Simulation summary

Ga2SeTe2 [Cc], P substituting for Se, 1 in 6 / GGA-PBEsol / total spin magnetic moment of the cell: 0.976 Bohr magnetons / maximum spin magnetic moment on a single atom: 0.365 Bohr magnetons
CoPdNi [C2/m], (1 0 0) facet, 5.3-Å-thick slab / PET-OMat-S (machine-learned potential) / surface formation energy: 1.75 J/m2
AgTaO3 [P4/mbm], (100) surface, 11.0 Å film / HSE / electron affinity (EA): 3.28 eV
MgZnGa [C2/m], (001) surface, 14.8 Å film / HSE / electronic DOS in a window of about ±0.2 eV centered on the Fermi energy: 0.248 states/eV per atom
Cd2In2O5 [R3m], (11-20) surface, 7.1 Å film / r²SCAN / surface formation energy: 0.93 J/m2
dibarium silicide [Pnma], (0 1 0) facet, 7.9-Å-thick slab / HSEsol / calculated E_gap: 0.23 eV
rock-salt cadmium(II) oxide, Br at the O position, site fraction 1/16 / DFT-LDA / electronic DOS in a window of about ±0.4 eV centered on the Fermi energy: 0.039 states/eV per atom
SrCaGe [F-43m], (1 1 0) facet, 13.0-Å-thick slab / GGA-PBEsol / electron affinity (EA): 3.06 eV
Hf4GaSnN2 [P-6m2], Nb substituting for Hf (site 2 of 2), 1 in 16 / HSE / substitution energy E_sub: 0.81 eV
Y3Pd2Zn [P4/mmm], Li at the Pd position, site fraction 1/8 / r²SCAN / electronic DOS in a window of about ±0.4 eV centered on the Fermi energy: 0.640 states/eV per atom
HfNbTi3C5 [I4mm], neutral C monovacancy (next to 6 Ti), pure-element reservoirs, 50-atom supercell / r2SCAN-L (remark: doubtful: it includes the strain energy of another functional's geometry) / formation energy E_f: 1.08 eV
VRhSb [F-43m], (1 1 0) facet, 4.2-Å-thick slab / PBEsol+DMFT / largest persistent d-electron local moment in the paramagnet: 1.323 Bohr magnetons / max. d-shell μ_inst: 2.282 Bohr magnetons / m*/m_band: 2.439
Pb3O4 [Pbam], As substituting for Pb (site 1 of 2), 1 in 12 / MACE-MPA-0 (machine-learned potential) / substitution energy E_sub: -0.59 eV
MgCd3S2Se2 [R3m], (11-20) facet, 6.3-Å-thick slab / r²SCAN / surface formation energy: 0.46 J/m2
Nb2Si25C27 [R3m], long dopant–dopant distance / DFT-LDA (remark: doubtful: the moment doesn't fit the electron count, so bands are partly filled on this k-mesh) / total spin magnetic moment of the cell: 0.518 Bohr magnetons / maximum spin magnetic moment on a single atom: 0.122 Bohr magnetons
Hg3STe2 [Cmc21], (1 0 0) facet, 13.4-Å-thick slab / r²SCAN / IP: 5.32 eV